When gaseous Ni(PF3)2 (name: bis(trifluorophosphine)nickel) is calculated with G0W0@ωB97X-D3(BJ)//ωB97X-D3(BJ) (remark: not checked against measurements), the binding energy of occupied level 13 (counted from the highest, with levels of like energy grouped) is 38.2 eV and the binding energy of occupied level 14 (counted from the highest, with levels of like energy grouped) is 39.7 eV.
When the etch step (*O)2SiF2 + Cl(g) → (*O)SiClF2 + *O• (Cl• breaking the Si-O back bond, from the Si side) on SiO2(0001) (α-quartz) bearing 9.7 F nm⁻² (simulation cell with a 1.44 nm² cross-section parallel to the surface) is calculated with r²SCAN+rVV10 (remark: not checked against measurements; without the halogen atom's spin-orbit coupling), the adsorption energy before reaction (negative if bound) is -0.19 eV and the reaction energy (from the separated reactants to the product) is 1.00 eV.
We ran harmonic transition-state theory on r²SCAN+rVV10//rev-vdW-DF2 on the reaction Ni(CO)4* → Ni(CO)3* + CO* on Al/Ni-terminated NiAl(110) precovered with 4.3 C2H5 per nm² (0.94 nm² cell) (remark: the same calculation in rev-vdW-DF2 missed its lab check on clean surfaces' barriers; the layer rearranges into a higher form than its reference, and a lower one may exist; may be too fast, as any rise to the separated fragments isn't counted) and found that its log10 of the forward rate constant in s⁻¹ (200 °C) is 11.3, its log10 of the forward rate constant in s⁻¹ (300 °C) is 11.5 and its log10 of the forward rate constant in s⁻¹ (400 °C) is 11.6.
We ran HISS + one-dimensional multiphonon theory with HSE06 coupling on a vacancy on the Zn sublattice next to a H interstitial defect in B4 zinc(II) oxide (M_tot = 2 μ_B at q = +1, M_tot = 1 μ_B at q = 0) (remark: from an extrapolated curve; other routes probably dominate; such values missed their lab check badly, and real capture can be far faster) and found that its direct multiphonon capture cross-section at 300 K (electron capture at charge +1) is 1.7e-21 cm².
When BaTiO3 (perovskite, 8 f.u. cell, 1 Y in place of Ti, 1 F in place of O) (most stable arrangement identified, P1 cell fully relaxed at 0 GPa) is calculated with r²SCAN+rVV10 (remark: not checked against measurements), the largest displacement of Ba from its ideal site is 0.18 Å.
We ran r²SCAN on r²SCAN+rVV10 geometries on a C atom (in C11H19O2; bonded to 4 C; one of 2 alike) of reacted 2,2,6,6-tetramethyl-3,5-heptanedione (enol) (split into C11H19O2 (on Mo) and H (on O)) on 0.5 ML O(3-fold hollow)/Mo(110)-(2×1) (surface concentration Γ = 0.55 nm⁻²) (remark: other products may be lower) and found that its Bader charge of C (ground state) is 0.10 e, its Bader charge of C (with the core hole, counting its charge) is -0.98 e, its adsorbate's gain of Bader electrons with the core hole (which overstates the charge transfer) is 0.56 and its range of the initial-state C 1s shifts over the like atoms (highest less lowest) is 0.06 eV.
We ran r²SCAN with half a core hole on an O atom (neighbours Zn at 1.89 Å (which has 3 O), Zn at 1.98 Å (4 O), Zn at 2.13 Å (4 O), Zn at 2.15 Å (4 O); 1.61 Å from the defect) at an O vacancy (charge +2; the missing O was bonded to 4 Zn; nearest metals Zn at 1.9 Å, Zn at 1.9 Å, Zn at 2.1 Å, Zn at 2.3 Å and Zn at 3.4 Å) in amorphous In-Zn-O with In:Zn = 1:5 (broadening of 1 eV, energy axis shifted so the ZnO peak matches experiment) (remark: not checked against measurements; a learned potential made the glass; includes a lasting rearrangement of the glass) and found that its peak cross-section of the O K-edge absorption (1st of 3 peaks) is 1.18 Mb, its peak cross-section of the O K-edge absorption (2nd of 3 peaks) is 0.58 Mb and its peak cross-section of the O K-edge absorption (3rd of 3 peaks) is 0.47 Mb.
When the second intermediate in the aqueous cleavage of the B-N bond of B(NH2)2-NHB(NH2)2 (a cluster model of boron nitride) by HF2⁻ (3 further explicit waters, etchant at 1 mol/L, associative path; at this point: adduct) is calculated with ωB97M-V/SMD//B3LYP-D4, the B-N Wiberg bond order (bond to the leaving group) is 0.67, the intrinsic atomic orbital charge on the central B is 0.86 e, the intrinsic atomic orbital charge on the leaving N is -0.72 e and the B-F Wiberg bond order (new bond) is 0.71.
When a free-standing 0.85 nm thick (100) film of Mo2N (I41/amd) (4 atomic layers, 300 K, current along [001]) is calculated with r²SCAN (remark: not checked against measurements), the ballistic conductance per width is 4.61 G₀/nm, the ballistic conductance per cross-sectional area is 0.420 ×10¹⁵ S/m², the ratio to the bulk's ballistic conductance per area is 0.492 and the ratio to the bulk's conductivity (at the same constant relaxation time) is 0.296.
When a free-standing 0.48 nm thick (110) film of ZrSi2 (Cmcm) (8 atomic layers, both faces Si-terminated and cut 0.37 Å above the next Si layer, 300 K, current along [1-10]) is calculated with PBEsol + non-self-consistent spin-orbit coupling on rescaled r²SCAN geometries (remark: not checked against measurements; partly reconstructed from the ideal cut), the ballistic conductance per width (Fermi level shifted by -0.2 eV) is 1.66 G₀/nm, the ballistic conductance per width (Fermi level shifted by -0.1 eV) is 1.65 G₀/nm, the ballistic conductance per width (Fermi level shifted by +0.1 eV) is 2.24 G₀/nm and the ballistic conductance per width (Fermi level shifted by +0.2 eV) is 2.32 G₀/nm.
When Al/Ru-terminated RuAl(110) with one Al atom 4.2 Å below the surface replaced by Zr is calculated with RPBE on rescaled rev-vdW-DF2 geometries (remark: the same calculation in rev-vdW-DF2 missed its lab check on pure metals), the substitution energy (Zr taken from solid Zr, Al returned to solid Al) is -0.03 eV.
When the reaction Ge-O + CH3OH → Ge-OCH3 + H-O of one molecule with one Ge-O bond in GeO2 (amorphous) (at one Ge–O–Ge linkage of 111°, 1.77 Å breaking bond selected for a low-energy final state, target Ge bonded to 4 O, leaving O to 2 Ge) is calculated with PBE0-D3(BJ) on r²SCAN+rVV10 geometries (remark: the same calculation in r2SCAN+rVV10 missed its lab check on reaction energies; a learned potential made the glass; other bonds change too; the attacked bond doesn't fully break), the reaction energy (from the free gas and the empty glass, negative if favourable) is -0.62 eV.
We ran r²SCAN on an H atom (of a hydroxyl; nearest O at 0.967 and 2.50 Å; its O has Zn at 2.06 Å (which has 4 O), Zn at 2.07 Å (4 O), In at 2.27 Å (5 O)) at an O vacancy holding two H (charge +2; as one H on metal and a hydroxyl; the missing O was bonded to 3 In and 1 Zn; nearest metals In at 2.1 Å, In at 2.1 Å, Zn at 2.5 Å, In at 2.6 Å and Zn at 3.2 Å) in amorphous In-Ga-Zn oxide (In:Ga:Zn = 2:1:3) (remark: such values missed their lab check, which had only other elements; a learned potential made the glass) and found that its quadrupole coupling C_Q of ²H is 0.300 MHz and its field-gradient asymmetry η is 0.01.
We ran HSE06 + one-dimensional multiphonon theory on a Hg dopant on a Ti site in tetragonal STO (I4/mcm, no. 140) (M_tot = 1 μ_B at q = -1, M_tot = 0 μ_B at q = -2) (remark: one charge is never the lowest (negative U); the carrier changes its orbital on the way; depends on the cell's size; may include a distortion of the host itself; such values missed their lab check badly, and real capture can be far faster) and found that its direct multiphonon capture cross-section at 300 K (electron capture at charge -1) is 1.1e-19 cm², its direct multiphonon capture cross-section at 150 K (electron capture at charge -1) is 1.4e-20 cm², its direct multiphonon capture cross-section at 450 K (electron capture at charge -1) is 5.8e-19 cm², its direct multiphonon capture coefficient at 300 K (electron capture at charge -1) is 1.3e-12 cm³/s and its activation energy of the capture cross-section near 300 K (electron capture at charge -1) is 0.10 eV.
We ran RPBE on diffusion of Ru within the plane of the Σ3 (111)/[1-10] symmetric tilt GB of FCC Rh (remark: the same calculation in r2SCAN missed its lab check) and found that its migration barrier of the pair of substitutional Ru and a vacancy on Rh sites (along [1-10]) is 1.81 eV and its migration barrier of the pair of substitutional Ru and a vacancy on Rh sites (along [11-2]) is 1.81 eV.
When aqueous H2O2 + NH3 oxidation of the Si–H bond of SiH3-H (microsolvated by 3 additional waters, 1 M etchant with its components preassociated, oxidation via a stepwise route) is calculated with ωB97M-V/SMD//B3LYP-D4 (remark: this method missed its lab check), the gas-phase electronic part of the Gibbs energy barrier at 25 °C is 96.5 kJ/mol, the continuum solvation part of the Gibbs energy barrier at 25 °C is -34.1 kJ/mol, the zero-point part of the Gibbs energy barrier at 25 °C is 6.8 kJ/mol, the thermal enthalpy part of the Gibbs energy barrier at 25 °C is -2.0 kJ/mol and the entropic (-TΔS) part of the Gibbs energy barrier at 25 °C is 44.8 kJ/mol.
We ran r²SCAN on a freestanding 2.25-nm-thick (100)-oriented thin film of hafnium mononitride (HfN) (Fm-3m, no. 225) (number of atomic layers N = 10) and found that its relaxed interlayer spacing (layers 1 and 2 from the top) is 2.238 Å, its relaxed interlayer spacing (layers 2 and 3 from the top) is 2.255 Å and its relaxed interlayer spacing (layers 3 and 4 from the top) is 2.252 Å.
We ran r²SCAN+rVV10 on one Ar atom in Ga2O3 (amorphous) (site of lowest insertion energy in one supercell, nearest atom of the unperturbed glass 2.62 Å from its center, tightest contact Ar–O 2.85 Å, thermal motion neglected) (remark: a learned potential made the glass) and found that its harmonic wavenumber of the guest with the glass held still (highest mode) is 160 cm-1, its harmonic wavenumber of the guest with the glass held still (2nd highest mode) is 150 cm-1 and its harmonic wavenumber of the guest with the glass held still (3rd highest mode) is 90 cm-1.
When surface-bound AlH(CH3) on aluminum-terminated Ni2Al3(10-11) is calculated with r²SCAN+rVV10//rev-vdW-DF2 (remark: the same calculation in rev-vdW-DF2 missed its lab check), the formation energy (against Al(s) and CH4(g)) is -0.32 eV.
We ran G0W0@ωB97X-D3(BJ)//ωB97X-D3(BJ) on gaseous Ta(SH)5 (name: pentakis(sulfanyl)tantalum) (remark: not checked against measurements) and found that its binding energy of occupied level 1 (counted from the highest, with levels of like energy grouped) is 9.5 eV, its binding energy of occupied level 2 (counted from the highest, with levels of like energy grouped) is 9.9 eV, its binding energy of occupied level 3 (counted from the highest, with levels of like energy grouped) is 10.2 eV, its binding energy of occupied level 4 (counted from the highest, with levels of like energy grouped) is 10.4 eV, its binding energy of occupied level 5 (counted from the highest, with levels of like energy grouped) is 10.7 eV and its binding energy of occupied level 6 (counted from the highest, with levels of like energy grouped) is 11.4 eV.
We ran r²SCAN+rVV10 on the reaction NH3 → NH2* + H* (dissociative adsorption) on clean monoclinic WO3(001) (cell cross-section 1.08 nm² parallel to the surface) (remark: not checked against measurements) and found that its adsorption energy before reaction (negative if bound) is -1.57 eV, its reaction energy (from the separated reactants to the product) is 0.37 eV and its reaction energy (from the separated reactants to the product, at the best site found) is 0.05 eV.
When a Hf dopant on an Al site next to a vacancy on the N sublattice in 2H-aluminum nitride (most favourable atomic arrangement for each defect charge) is calculated with r²SCAN (remark: not checked against measurements), the transition level above valence band (0/-1) is 3.75 eV, the pressure coefficient of the transition level's height above the valence band (0/-1) is 7 meV/GPa and the pressure coefficient of the transition level's depth below the conduction band (0/-1) is 35 meV/GPa.
When aqueous [TiO(C2H3NO2)(OH)2]²⁻ (distorted square pyramidal, singlet, ligand bound by 1 O on N and 1 carbonyl O; ligand, in any protonation state: acetohydroxamate) is calculated with B3LYP-D4/C-PCM with no outer waters, the highest harmonic wavenumber is 3824 cm-1.
We ran r²SCAN ΔSCF on r²SCAN+rVV10 geometries on a Hf atom (bonded to 4 Cl, and to F of the surface) of intact adsorbed HfCl4 on β-Si3N4(0001) with 6.0 F and 6.0 NH per nm² (surface concentration Γ = 0.67 nm⁻²) (remark: its lab check passed, but had no case like this; its calibration, in a metal, may not carry over; less sure for a transition metal in a compound) and found that its core-level Hf 4f7/2 binding energy (from the vacuum level of the adsorbate-free surface, calibrated to one measured line) is 23.15 eV.
We ran HSE06 on r²SCAN geometries on an O atom (bonded to 3 In and 1 Zn; 2.85 Å from the defect) at an O vacancy holding one H (charge -1; as H on metal; the missing O was bonded to 1 In, 1 Ga and 1 Zn; nearest metals Ga at 1.8 Å, Zn at 2.5 Å, In at 2.6 Å, Zn at 3.0 Å and In at 3.5 Å) in In-Ga-Zn oxide (amorphous, 4:2:3 metal atomic ratio) (remark: such values missed their lab check; a learned potential made the glass; it may ionize in a larger cell; metals trap two of the electrons, and in HSE06 such forms are almost never as stable as charge +1) and found that its quadrupole coupling C_Q of ¹⁷O is -2.10 MHz.
We ran rev-vdW-DF2 with HSE06 band edges on a Be dopant on an Al site in ordered In0.5Al0.5P (P-4m2, no. 115) (each chemical potential set to the energy per atom of the pure element) (remark: not checked against measurements) and found that its formation energy with Fermi level in mid gap is 0.73 eV and its most stable charge with Fermi level in mid gap is -1 e.
We ran a mean-field microkinetic model on rev-vdW-DF2 (worse than guessing on published processes) on the TiF4/SiH2I2 thermal ALD process for TiSi2 on Si-terminated TiSi2(111) (C54 phase) (doses: 10 Pa for 2 s then 100 Pa for 10 s, with 5 s purges) (remark: this model missed its lab check; some by-products' volatility is assumed; saturation is unsure, as dense layers rebuild the surface; no growth of TiSi2; that may be false, as this functional puts deposition too far uphill; the amount may depend on the film's assumed reach) and found that its net Si growth per cycle (400 °C) is -0.0075 atoms/nm².
We ran TASK on an O vacancy near the interface of SiO2 on the polar faces of Al0.25Ga0.75N (1.8 Å into a-SiO2 from interface 2, N-face Al0.25Ga0.75N(000-1)/a-SiO2, site bonded to 1 Ga and 1 Si) (remark: one site in one model; the defect moves or rebonds away from this site; not converged with the cell's size; the same calculation in HSE06 missed its lab check) and found that its effective correlation energy U (charge +1) is -1.57 eV.
When a Mg dopant on a Si site next to a P dopant on a C site in 4H-silicon carbide (4H polytype, charge 0, spin 1/2, on the quasi-cubic site of C and the quasi-cubic site of Si, about Cs symmetry, nucleus: P with 3 Si at 2.13 to 2.15 Å and 1 Mg at 2.34 Å, part of the defect, 3.22 Å from the atom with the most spin) is calculated with PBEsol on HSE06 geometries (remark: rough, as it's sensitive to the k-mesh; the isotropic part lacks core polarization; in a test radical the isotropic part was over 25% off the all-electron value), the isotropic ³¹P hyperfine coupling a is 12.9 MHz and the axial ³¹P hyperfine coupling b (A∥ = a + 2b) is 9.38 MHz.
When the reaction O-AlMeCl* + H2O2 → O-AlCl(OMe)* + H2O (oxidant's insertion; following O-H* + AlMe2Cl → O-AlMeCl* + CH4; the grafted Al is bonded to one O and two OH of the surface) on hydroxylated α-Al2O3(0001), with 15.3 bridging OH per nm² (1.37 nm² cell) is calculated with rev-vdW-DF2//r²SCAN+rVV10 (remark: not checked against measurements), the adsorption energy before reaction (negative if bound) is -0.78 eV, the reaction energy (from the separated reactants to the separated products) is -4.05 eV, the reaction energy (from the separated reactants to the adsorbed products, before desorption) is -4.63 eV and the desorption energy of the gaseous product is 0.58 eV.
We ran r²SCAN on interstitial lithium at the 90° Shockley partial with an phosphorus core in indium(III) phosphide (InP) (F-43m, no. 216) (Burgers vector 1/6⟨112⟩, line along ⟨110⟩, glide plane (111), core structure: glide set, with the double-period reconstruction, one defect per 16.7 Å of line) (remark: this method missed its lab check in Si; only the best place tried, as it's hardly bound or is repelled; includes the potential of a charged line, which depends on the cell) and found that its binding energy to the dislocation (positive if they attract, charge +1) is -0.10 eV.
When the ligand transfer F* + Al(CH3)3 → CH3* + AlF(CH3)2, which hands CH3 to a top Zr atom (originally bonded to 6 F) on β-ZrF4(100) (1.54 nm² cell) is calculated with HSE06-D3(BJ)//r²SCAN+rVV10 (remark: r2SCAN+rVV10 missed its lab check on barriers; a higher saddle may lie on the way; a lower path may exist; a more strongly bound state lies off this path), the overall barrier (largest rise from any state to a later one, desorption included) is 1.82 eV.